crystal, space group, theory, DOS within ~0.4 eV of E_F [states/eV per atom]
Y3Pd2Cd4, C2/m, TASK, 0.403
Nb3Si2, P4/mbm, LDA, 0.601